| Crystal | Symmetry | Theory | Remark | Result | experiment |
|---|---|---|---|---|---|
| Mg3BN3 | P63/mmc | a calculation of effective masses (r2SCAN on HSE06's structure, without spin-orbit coupling) | - | mean hole mass 3.25 mₑ; density-of-states mass of the electrons 0.36 mₑ; electron mass in the lightest direction 0.31 mₑ; electron mass in the heaviest direction 0.50 mₑ; electrons' distance to the next band at their edge 0.55 eV; density-of-states mass of the holes 6.71 mₑ | - |
| indium monotelluride | No. 36 | r²SCAN | - | density 5.31 g/cm³; energy above competing phases 49 meV/atom; cohesive energy 2.77 eV/atom | InTe (tetragonal, I4/mcm): density 6.29 g/cm³ |
| In4SiO4 | I41/a | r2SCAN, averaged at 300 K | - | mean hole mass 0.82 mₑ | - |
| K<sub>4</sub>MgMoN<sub>4</sub> | No. 23 | PBEsol | - | volume 18.3 Å³ per atom | - |
| AlHfF<sub>7</sub> | No. 4 | DD-r2SCANH with spin-orbit coupling | - | excess of the least direct gap over the band gap by DD-r2SCANH 0.00 eV | - |
| KMg(SO<sub>4</sub>)F | No. 173 | r²SCAN | - | net moment 0.00 μB per atom | - |
| GeF2 | Pnma | r²SCAN | - | calculated band gap 4.49 eV | - |
| SrZnBiSb | I4/mmm | r2SCAN+rVV10 | - | volume 28.4 Å³ per atom | - |
| TaNi2 | I4/mmm | r²SCAN | - | net moment 0.00 μB per atom | - |
| NiTa<sub>4</sub>Te<sub>4</sub> | No. 124 | r2SCAN+rVV10 | the magnetic order is undecided | net moment 0.03 μB per atom | - |
| Pd<sub>3</sub>TlH | No. 221 | PBEsol, Reuss's bound at 300 K | - | Reuss bulk modulus at 300 K by PBEsol 151 GPa | - |
| LuGeF<sub>7</sub> | No. 19 | r²SCAN | - | energy of formation -3.43 eV per atom | - |
| Sc<sub>2</sub>WO<sub>6</sub> | No. 19 | PBEsol | without LO-TO splitting | top optical phonon 839 cm⁻¹ | - |
| SrGaSiH | P3m1 | r²SCAN | - | calculated band gap 0.69 eV | - |
| RhTe<sub>3</sub> | No. 12 | r2SCAN+D4 | - | volume 27.6 Å³ per atom | - |
| RbZn<sub>4</sub>As<sub>3</sub> | No. 123 | r²SCAN | - | energy of formation -0.39 eV per atom | - |
| La2MgO4 | P42/ncm | DD-r2SCANH with spin-orbit coupling | - | excess of the least direct gap over the band gap by DD-r2SCANH 0.00 eV | - |
| ordered Rb<sub>0.5</sub>Na<sub>0.5</sub>MgF<sub>3</sub> | No. 63 | r²SCAN | - | net moment 0.00 μB per atom | - |
| CoCu<sub>7</sub>Be<sub>8</sub> | No. 221 | r²SCAN | - | net moment 0.08 μB per atom | - |
| NdInS<sub>2</sub> | No. 227 | PBEsol, harmonic | - | lowest optical phonon at Γ (negative if imaginary) by PBEsol 20 cm⁻¹; highest phonon at Γ without the LO shift by PBEsol 246 cm⁻¹; lowest phonon among the waves that double the cell (negative if imaginary) by PBEsol 23 cm⁻¹; most imaginary phonon (negative, or 0 if there is none) by PBEsol 0 cm⁻¹; top of the phonon spectrum by PBEsol 259 cm⁻¹; mean phonon frequency by PBEsol 132 cm⁻¹ | - |
| FePTe | No. 14 | HSE06 | - | calculated band gap 1.74 eV | - |
| MgZrNi<sub>2</sub>Bi<sub>2</sub> | No. 115 | HSE06 | - | calculated band gap 0.00 eV | - |
| CaCoB<sub>4</sub> | No. 65 | phonons alone in PBEsol, at 300 K | - | mean free path of electrons at 300 K 14.9 nm | - |
| monoclinic sodium azide | - | PBEsol | - | static permittivity 5.0 | NaN3 (R-3m): static permittivity 6.4 |
| CaCu2Al3 | P6/mmm | r2SCAN, from the optical spectrum | - | plasma energy of the free electrons 5.53 eV | - |
| Na3VO4 | C2 | a learned potential, harmonic, on a structure that the potential relaxed and DFT didn't | - | lowest optical phonon at Γ (negative if imaginary) by a learned potential 111 cm⁻¹; highest phonon at Γ without the LO shift by a learned potential 829 cm⁻¹; lowest phonon among the waves that double the cell (negative if imaginary) by a learned potential -84 cm⁻¹; most imaginary phonon (negative, or 0 if there is none) by a learned potential -84 cm⁻¹; top of the phonon spectrum by a learned potential 910 cm⁻¹ | - |
| antiperovskite Ca₃NTl | - | PBE | - | volume 24.2 Å³ per atom | - |
| LaThBeSi3 | Pmm2 | r2SCAN+rVV10 | - | net moment 0.00 μB per atom | - |
| Zr<sub>6</sub>IrIn<sub>2</sub> | No. 189 | r²SCAN | - | energy of formation -0.47 eV per atom | - |
| LiCaP | Pnma | r2SCAN, of the electrons alone, at long wavelengths | - | birefringence 0.038; refractive index 2.701 | - |
| lithium gallium hydride | No. 88 | HSE06 | - | calculated band gap 4.85 eV | - |
| Cs2Zr3O7 | P-1 | r2SCAN+rVV10 | - | energy of formation -3.22 eV per atom | - |